Janus SSeSn (P3m1, trigonal), 1:1 superlattice by LDA → volume 23.2 Å³/atom